Simulation summary

1. SrTiO3(100) [Pm-3m]/BaO(100) [Fm-3m]: r2SCAN+rVV10 separation work 2.95 J/m2, minimum atom–atom distance between film and substrate 1.98 angstrom, interface dipole potential step ΔV 2.92 eV
2. P63/mmc Nb4AlC3(0001) on Fm-3m Cu(110), fit 4: r2SCAN+rVV10 separation work 3.70 J/m2, minimum atom–atom distance between film and substrate 2.44 angstrom, contact potential difference V_CPD 0.0802 eV